First-principles data

Task: estimate the RPBE//r2SCAN+rVV10 result for the etch step HF(g) → F (on 1 Ti) + H (on 1 O) (HF splitting its H-F bond, starting over Ti and O) on fluorinated anatase TiO2(001), with 4.7 terminal F per nm² (cell area 1.28 nm²) (remark: not checked against measurements).
Answer: activation barrier relative to the adsorbed state 0.29 eV, saddle-point energy relative to the separated reactants 0.38 eV, energy barrier for the back reaction 0.45 eV and effective activation energy Ea,eff (largest uphill climb from any state to a later one) 0.38 eV

Q: What does rev-vdW-DF2//r2SCAN+rVV10 give for the reaction MoF6 → MoF5* + F* (opening one of the surface's Si-O bonds) on methylated amorphous SiO2 (a model of SiOCH), with 2.8 Si-CH3 and 1.4 OH per nm² (1.45 nm² cell) (remark: r2SCAN+rVV10 missed its lab check on barriers; one patch of a glass that a learned potential made; the slab may have a lower form)?
A: The activation energy from the adsorbed state is 1.09 eV and the ΔE‡ relative to the separated reactants is 0.70 eV.

Task: estimate the HSE06-D3(BJ)//r2SCAN+rVV10 result for the etch step (*Ge)(*Si)SiCl2 → the surface without it + SiCl2(g) (SiCl2 leaving; once the site has reacted with 1 HCl) on Si0.5Ge0.5(100)-(2×1) slab with every dimer atom bonded to a single Cl (cell area 1.22 nm²) (remark: r2SCAN+rVV10 missed its lab check on barriers; a lower path may exist; includes the strain of a crowded layer; one random arrangement of the alloy; the saddle may be that of another motion).
Answer: activation barrier 2.27 eV and overall barrier height with desorption, max(Ej − Ei) for state j after state i 3.16 eV

Q: What does HSE06-D3(BJ)//r2SCAN+rVV10 with a ωB97M-V cluster correction give for the etch step (*N)2(*NH)Si(OH) + H2O(g) → (*N)(*NH)Si(OH)2 + *NH (H2O breaking the Si-N back bond (to *N)) on OH/NH-terminated β-Si3N4(0001) (6.0 OH/nm², 6.0 NH/nm²) (in-plane cell area of 1.50 nm²) (remark: r2SCAN+rVV10 missed its lab check on barriers; the surface is metastable, as it has a lower form)?
A: The activation barrier relative to the adsorbed reactants is 2.07 eV, the saddle-point energy relative to the separated-reactant asymptote is 1.50 eV and the energy barrier for the reverse reaction is 0.94 eV.

Task: estimate the rev-vdW-DF2//r2SCAN+rVV10 result for the reaction H(g) + Cl* → HCl(g) (abstraction by a radical) at a surface Si atom on Cl-covered Si(001)-2×1, strained by +3.0% in its plane (2.51 nm² cell) (remark: r2SCAN+rVV10 missed its lab check on barriers).
Answer: activation barrier relative to the adsorbed state 0.15 eV, ΔETS with reactants at infinite separation as reference 0.07 eV, reverse barrier from the adsorbed products 0.80 eV and overall kinetic barrier for reaction and desorption (largest cumulative climb between any state and a later one) 0.23 eV

Task: estimate the ωB97M-V//r2SCAN+rVV10 result for the ligand transfer F* + Si(CH3)4 → CH3* + SiF(CH3)3, which hands CH3 to the added Hf atom (originally bonded to 6 F) on HfF4(100) plus one HfF4 unit (cell area 1.52 nm²) (remark: r2SCAN+rVV10 missed its lab check on barriers).
Answer: activation barrier relative to the adsorbed state 1.43 eV, saddle-point energy relative to the separated reactants 1.00 eV, reverse barrier from the adsorbed products 1.32 eV and overall barrier height with desorption, max(Ej − Ei) for state j after state i 1.43 eV

Task: estimate the rev-vdW-DF2//r2SCAN+rVV10 result for the reaction CH3S* + H2 → MeSH + H* at a full inhibitor layer of methanethiol (bound by MeSH → CH3S* + ½ H2; 6.1 per nm²) on clean Cu(111) surface (supercell area of 1.48 nm²) (remark: r2SCAN+rVV10 missed its lab check on layers' densities and losses; a higher saddle may lie on the way).
Answer: activation energy from the adsorbed state 1.02 eV and ΔE‡ relative to the separated reactants 0.97 eV

Task: estimate the rev-vdW-DF2//r2SCAN+rVV10 result for the reaction [C5H9O2]* + Ru(tmm)(CO)3 → [C5H9O2]Ru(tmm)(CO)2* + CO (Ru(tmm)(CO)3 = tricarbonyl(trimethylenemethane)ruthenium) at a full inhibitor layer of pivalic acid (bound by tBuCOOH → C5H9O2* + ½ H2; 3.9 per nm²) on bare TiN(100) (1.78 nm² cell) (remark: not checked against measurements; from a constrained structure, not a true saddle; its electronic state is in doubt; the reference layer relaxed to a lower form).
Answer: activation energy from the adsorbed state 9.28 eV

Q: What does HSE06-D3(BJ)//r2SCAN+rVV10 give for the reaction O-H* + SiMe2(NMe2)2 → O-SiMe2(NMe2)* + HNMe2 (SiMe2(NMe2)2 = bis(dimethylamino)dimethylsilane) on amorphous Al2O3 with 7.2 OH per nm² (1.11 nm² cell) (remark: r2SCAN+rVV10 missed its lab check on barriers; a higher saddle may lie on the way; one patch of a glass that a learned potential made; the slab has a lower form)?
A: The activation energy from the adsorbed state is 0.98 eV and the ΔE‡ relative to the separated reactants is -0.42 eV.

Task: estimate the HSE06-D3(BJ)//r2SCAN+rVV10 result for the reaction NH2* + H* → NH3(g) (recombinative desorption) at two neighbouring top atoms (Ga-NH2 and Ga-H) on H/GaN(0001) (adsorbed H outside the reacting site, 1 Mg atom in the nearest like top-layer site not bonded to it) (three out of four top-layer atoms carry H, 1.05 nm² simulation cell) (remark: r2SCAN+rVV10 missed its lab check on barriers; its electronic state is in doubt; the surface rearranged as it relaxed).
Answer: activation barrier -0.12 eV and reverse barrier from the adsorbed products 1.58 eV

Task: estimate the rev-vdW-DF2//r2SCAN+rVV10 result for the reaction SiH2Cl2(g) → SiH2Cl* + Cl* (dissociative adsorption) at two bonded surface atoms (bare Ge and bare Ge) on otherwise H-covered Ge(110) (1.36 nm² cell) (remark: r2SCAN+rVV10 missed its lab check on barriers).
Answer: activation barrier relative to the adsorbed state 0.54 eV, ΔETS with reactants at infinite separation as reference 0.23 eV, activation energy for the back reaction 1.45 eV and maximum uphill energy along the reaction pathway, from any state to any later one 0.54 eV

Task: estimate the HSE06-D3(BJ)//r2SCAN+rVV10 result for the reaction AlCl3(g) → AlCl2* + Cl* (dissociative adsorption) at two neighbouring atoms of a step's edge (bare C and bare C) on 4H-SiC(0001) with single-bilayer steps and hydrogen passivation everywhere but the reaction site (surface supercell of 2.62 nm²) (remark: r2SCAN+rVV10 missed its lab check on barriers; a higher saddle may lie on the way; a spin crossing wasn't calculated; the saddle covers only a later part of the step).
Answer: activation barrier relative to the start of the reaction pathway 0.22 eV, ΔETS with reactants at infinite separation as reference -2.08 eV and activation energy for the back reaction 0.11 eV